Calculated properties

Within r2SCAN ΔSCF on r2SCAN+rVV10 geometries, a Si atom (in ClH2Si; bonded to 2 H and Cl, and to O of the surface) of reacted SiH2Cl2 (split into ClH2Si (on O) and Cl (on Al)) on clean amorphous Al2O3 (coverage = 0.90/nm2) (remark: not checked against measurements; one small patch, and a learned potential made the glass; other products may be lower) is found to have a Si 2p3/2 core-level shift relative to Si bonded to 2 H and 2 Cl in gas-phase SiH2Cl2 of -0.69 eV, a ΔEB(Si 2p3/2), initial-state part (vs. Si bound to 2 H and 2 Cl in gas-phase SiH2Cl2) of 0.07 eV and a relaxation part of the Si 2p3/2 XPS chemical shift relative to silicon bonded to 2 hydrogen and 2 chlorine atoms in gas-phase SiH2Cl2 of -0.76 eV.